Simulation summary

With r2SCAN+rVV10, we obtain for the ligand transfer F* + TiCl4 → Cl* + TiFCl3, which hands Cl to a top Al atom (originally bonded to 3 O and 3 F; already with 2 Cl in place of as many F) on fluorinated (0001)-oriented alpha-phase Al$_{2}$O$_{3}$, fluorine areal density 15.3×10¹⁴ cm⁻² (1.37 nm² slab cell) (remark: a surface atom is also pulled from its site; the product has a lower form) a length of the new Cl-Al bond in the product of 2.06 Å.